Computed values

clean Al(111), ordered monolayer of the thiol C11H25NS (R-SH → RS* + ½ H2, R = 11-aminoundecyl), surface density 4.84 molecules per nm², 1 in each cell | rev-vdW-DF2 (remark: this kind of calculation missed its lab check; such changes were mostly too negative; a thicker slab binds a little more weakly) | change in work function on coating: -1.31 eV
adsorbate-free TiN(100), ordered monolayer of the thiol C7H8S (R-SH → RS* + ½ H2, R = benzyl), surface density 3.74 molecules per nm², 1 in each cell | rev-vdW-DF2 (remark: this kind of calculation missed its lab check; such changes were mostly too negative) | change in work function on coating: 0.89 eV
adsorbate-free ZrN(100), ordered monolayer of the carboxylic acid C5H10O2 (R-COOH → RCOO* + ½ H2, R = butyl), surface density 3.82 molecules per nm², 2 in each cell | optB88-vdW on rev-vdW-DF2 geometries (remark: this kind of calculation missed its lab check; such changes were mostly too negative; noisy by about 0.05 eV) | change in work function on coating: 0.21 eV
bare ZnO(101̄0) in the wurtzite structure, ordered monolayer of the carboxylic acid C7H5F9O2 (R-COOH → RCOO* + H*, R = 1H,1H,2H,2H-perfluorohexyl, H* on a surface anion), surface density 2.39 molecules per nm², 2 in each cell | rev-vdW-DF2 (remark: this kind of calculation missed its lab check; such changes were mostly too negative) | change in work function on coating (the step in the vacuum level, with no band bending): 0.33 eV
adsorbate-free AlN(101̄0), ordered monolayer of the sulfonic acid C6H6O3S (R-SO3H → RSO3* + H*, R = phenyl, H* on a surface anion), surface density 4.32 molecules per nm², 2 in each cell | r2SCAN+rVV10 on rev-vdW-DF2 geometries (remark: this kind of calculation missed its lab check; such changes were mostly too negative) | change in work function on coating (the step in the vacuum level, with no band bending): -1.40 eV
clean Ru(0001), ordered monolayer of the alcohol C10H5F17O (R-OH → RO* + ½ H2, R = 1H,1H,2H,2H-perfluorodecyl), surface density 2.65 molecules per nm², 1 in each cell | r2SCAN+rVV10 on rev-vdW-DF2 geometries (remark: this kind of calculation missed its lab check; such changes were mostly too negative) | change in work function on coating: -0.70 eV
bare Rh(111), ordered monolayer of the amine C6H7N (R-NH2 → RNH2*, R = phenyl), 4.6 molecules per nm², 2 per cell | r2SCAN+rVV10 on rev-vdW-DF2 geometries (remark: this kind of calculation missed its lab check; such changes were mostly too negative; not every molecule is bonded to the surface) | change in work function on coating: -1.87 eV
ZrO₂(001) (monoclinic, clean surface), ordered monolayer of the phosphonic acid C10H6F17O3P (R-PO(OH)2 → RPO3H* + H*, R = 1H,1H,2H,2H-perfluorodecyl, H* on a surface anion), surface density 2.48 molecules per nm², 2 in each cell | rev-vdW-DF2 (remark: this kind of calculation missed its lab check; such changes were mostly too negative; the surface may rebuild to a lower form; protons moved, so the layer isn't quite the equation's product; includes a rearrangement of the surface) | change in work function on coating (the step in the vacuum level, with no band bending): -0.34 eV
bare anatase TiO2(101), ordered monolayer of the carboxylic acid C9H18O2 (R-COOH → RCOO* + H*, R = octyl, H* on a surface anion), 5.17 molecules per nm², 2 per cell | optB88-vdW on rev-vdW-DF2 geometries (remark: this kind of calculation missed its lab check; such changes were mostly too negative) | change in work function on coating (the step in the vacuum level, with no band bending): -0.83 eV
clean Ni(111), ordered monolayer of the alkyne C10H18 (R-C≡CH → RCC* + ½ H2, R = octyl), surface density 3.85 molecules per nm², 1 in each cell | optB88-vdW on rev-vdW-DF2 geometries (remark: this kind of calculation missed its lab check; such changes were mostly too negative; noisy by about 0.05 eV) | change in work function on coating: -1.39 eV
clean Au(111), ordered monolayer of the amine C10H6F17N (R-NH2 → RNH2*, R = 1H,1H,2H,2H-perfluorodecyl), surface density 3.43 molecules per nm², 1 in each cell | BEEF-vdW on rev-vdW-DF2 geometries (remark: this kind of calculation missed its lab check; such changes were mostly too negative; without the herringbone reconstruction) | change in work function on coating: -0.85 eV
adsorbate-free RuAl(110), ordered monolayer of the phosphonic acid C18H39O3P (R-PO(OH)2 → RPO3H* + ½ H2, R = octadecyl), surface density 3.99 molecules per nm², 1 in each cell | optB88-vdW on rev-vdW-DF2 geometries (remark: this kind of calculation missed its lab check; r2SCAN+rVV10's magnetism here may be an artefact; such changes were mostly too negative; noisy by about 0.05 eV) | change in work function on coating: -1.19 eV
Ta-terminated (0001) face of θ-TaN, ordered monolayer of the carboxylic acid C5H10O2 (R-COOH → RCOO* + ½ H2, R = butyl), surface density 4.48 molecules per nm², 1 in each cell | optB88-vdW on rev-vdW-DF2 geometries (remark: this kind of calculation missed its lab check; such changes were mostly too negative; noisy by about 0.05 eV; a carboxylate has bent over, and binds through its carbon too) | change in work function on coating: -2.32 eV
adsorbate-free RuO₂(110), ordered monolayer of the phosphonic acid C4H11O3P (R-PO(OH)2 → RPO3H* + H*, R = butyl, H* on a surface anion), surface density 3.4 molecules per nm², 2 in each cell | optB88-vdW on rev-vdW-DF2 geometries (remark: this kind of calculation missed its lab check; r2SCAN+rVV10's magnetism here may be an artefact; such changes were mostly too negative; noisy by about 0.05 eV; a proton has passed between the heads, so the equation gives their average form; without spin, though the layer may be magnetic) | change in work function on coating: -0.61 eV
adsorbate-free rutile-type SnO₂(110), ordered monolayer of the carboxylic acid C13H23F3O2 (R-COOH → RCOO* + H*, R = 12,12,12-trifluorododecyl, H* on a surface anion), surface density 3.11 molecules per nm², 2 in each cell | rev-vdW-DF2 (remark: this kind of calculation missed its lab check; sensitive to the slab's thickness; such changes were mostly too negative) | change in work function on coating (the step in the vacuum level, with no band bending): -0.98 eV
hydroxylated (1̄11) surface of monoclinic HfO₂, with 2.3 terminal and 2.3 bridging OH per square nanometre, ordered monolayer of the silanetriol C18H40O3Si (O-H* + R-Si(OH)3 → O-Si(OH)2R* + H2O, R = octadecyl), surface density 4.58 molecules per nm², 2 in each cell | optB88-vdW on rev-vdW-DF2 geometries (remark: this kind of calculation missed its lab check; such changes were mostly too negative; the silanes aren't cross-linked) | change in work function on coating (the step in the vacuum level, with no band bending): -0.06 eV
bare tetragonal SrTiO3(001), SrO-ended, ordered monolayer of the alcohol C4H10O (R-OH → RO* + H*, R = butyl, H* on a surface anion), surface density 4.95 molecules per nm², 3 in each cell | BEEF-vdW on rev-vdW-DF2 geometries (remark: this kind of calculation missed its lab check; such changes were mostly too negative) | change in work function on coating (the step in the vacuum level, with no band bending): 1.98 eV
adsorbate-free rutile-type GeO₂(110), ordered monolayer of the alcohol C12H26O (R-OH → RO* + H*, R = dodecyl, H* on a surface anion), surface density 4.2 molecules per nm², 3 in each cell | BEEF-vdW on rev-vdW-DF2 geometries (remark: this kind of calculation missed its lab check; sensitive to the slab's thickness; such changes were mostly too negative; protons moved, so the layer isn't quite the equation's product) | change in work function on coating (the step in the vacuum level, with no band bending): -2.18 eV
adsorbate-free MgO(100), ordered monolayer of the alcohol C12H26O (R-OH → RO* + H*, R = dodecyl, H* on a surface anion), surface density 4.55 molecules per nm², 2 in each cell | BEEF-vdW on rev-vdW-DF2 geometries (remark: this kind of calculation missed its lab check; such changes were mostly too negative; protons moved, so the layer isn't quite the equation's product) | change in work function on coating (the step in the vacuum level, with no band bending): 0.10 eV
bare Co(0001), ordered monolayer of the alkyne C12H5F17 (R-C≡CH → RCC* + ½ H2, R = 1H,1H,2H,2H-perfluorodecyl), 2.72 molecules per nm², 1 per cell | rev-vdW-DF2 (remark: this kind of calculation missed its lab check; such changes were mostly too negative) | change in work function on coating: 0.34 eV
clean Pt(111), ordered monolayer of the carboxylic acid C3H6O2 (R-COOH → RCOO* + ½ H2, R = ethyl), surface density 3.75 molecules per nm², 1 in each cell | BEEF-vdW on rev-vdW-DF2 geometries (remark: this kind of calculation missed its lab check; such changes were mostly too negative) | change in work function on coating: -1.74 eV
clean Ir(111), ordered monolayer of the alcohol C10H5F17O (R-OH → RO* + ½ H2, R = 1H,1H,2H,2H-perfluorodecyl), surface density 3.14 molecules per nm², 2 in each cell | optB88-vdW on rev-vdW-DF2 geometries (remark: this kind of calculation missed its lab check; such changes were mostly too negative; noisy by about 0.05 eV) | change in work function on coating: 0.05 eV
bare Ta(110), ordered monolayer of the alcohol C18H38O (R-OH → RO* + ½ H2, R = octadecyl), 4.35 molecules per nm², 1 per cell | BEEF-vdW on rev-vdW-DF2 geometries (remark: this kind of calculation missed its lab check; such changes were mostly too negative) | change in work function on coating: -2.34 eV
adsorbate-free GaN(101̄0), ordered monolayer of the amine C6H7N (R-NH2 → RNH2*, R = phenyl), surface density 2.43 molecules per nm², 2 in each cell | rev-vdW-DF2 (remark: this kind of calculation missed its lab check; such changes were mostly too negative; protons moved, so the layer isn't quite the equation's product) | change in work function on coating (the step in the vacuum level, with no band bending): -1.04 eV
clean Pd(111), ordered monolayer of the phosphonic acid C18H39O3P (R-PO(OH)2 → RPO3H* + ½ H2, R = octadecyl), surface density 4.36 molecules per nm², 2 in each cell | optB88-vdW on rev-vdW-DF2 geometries (remark: this kind of calculation missed its lab check; r2SCAN+rVV10's magnetism here may be an artefact; such changes were mostly too negative; noisy by about 0.05 eV; without spin, though the layer may be magnetic) | change in work function on coating: -1.51 eV
bare (010) facet of the β polymorph of Ga₂O₃, ordered monolayer of the amine C4H11N (R-NH2 → RNH2*, R = butyl), surface density 4.37 molecules per nm², 3 in each cell | optB88-vdW on rev-vdW-DF2 geometries (remark: this kind of calculation missed its lab check; such changes were mostly too negative; includes a rearrangement of the surface) | change in work function on coating (the step in the vacuum level, with no band bending): -2.45 eV
bare Ti(0001), ordered monolayer of the thiol C4H10S (R-SH → RS* + ½ H2, R = butyl), 3.85 molecules per nm², 2 per cell | BEEF-vdW on rev-vdW-DF2 geometries (remark: this kind of calculation missed its lab check; r2SCAN+rVV10's magnetism here may be an artefact; such changes were mostly too negative; without spin, though the layer may be magnetic) | change in work function on coating: -1.55 eV
hexagonal La₂O₃, clean (0001) surface, ordered monolayer of the phosphonic acid C10H6F17O3P (R-PO(OH)2 → RPO3H* + H*, R = 1H,1H,2H,2H-perfluorodecyl, H* on a surface anion), surface density 2.49 molecules per nm², 1 in each cell | BEEF-vdW on rev-vdW-DF2 geometries (remark: this kind of calculation missed its lab check; such changes were mostly too negative; protons moved, so the layer isn't quite the equation's product; includes a rearrangement of the surface) | change in work function on coating (the step in the vacuum level, with no band bending): -0.18 eV
H-passivated diamond(111) surface, with every outermost C atom capped by one H, ordered monolayer of the alkene C12H7F17 (C-H* + R-CH=CH2 → C-CH2CH2R*, R = 1H,1H,2H,2H-perfluorodecyl), surface density 3.04 molecules per nm², 1 in each cell | BEEF-vdW on rev-vdW-DF2 geometries (remark: this kind of calculation missed its lab check; such changes were mostly too negative) | change in work function on coating (the step in the vacuum level, with no band bending): 0.54 eV
clean Cu(100), ordered monolayer of the thiol C11H25NS (R-SH → RS* + ½ H2, R = 11-aminoundecyl), surface density 5.26 molecules per nm², 2 in each cell | rev-vdW-DF2 (remark: this kind of calculation missed its lab check; without the metal adatoms that real thiolates bind; such changes were mostly too negative) | change in work function on coating: -2.47 eV
bare tetragonal W₂N(001), of the β-Mo₂N type, ordered monolayer of the phosphonic acid C8H19O3P (R-PO(OH)2 → RPO3H* + ½ H2, R = octyl), surface density 3.64 molecules per nm², 2 in each cell | rev-vdW-DF2 (remark: this kind of calculation missed its lab check; such changes were mostly too negative) | change in work function on coating: -2.03 eV
adsorbate-free NiAl(110), ordered monolayer of the thiol C4H10S (R-SH → RS* + ½ H2, R = butyl), surface density 3.46 molecules per nm², 2 in each cell | BEEF-vdW on rev-vdW-DF2 geometries (remark: this kind of calculation missed its lab check; such changes were mostly too negative) | change in work function on coating: -1.37 eV